DFT results

tetragonal Zr₂Zn₃ (space group P4/mbm)
functional: DFT (r2SCAN)
average DOS within approximately ±0.4 eV of the Fermi level: 0.431 states/eV per atom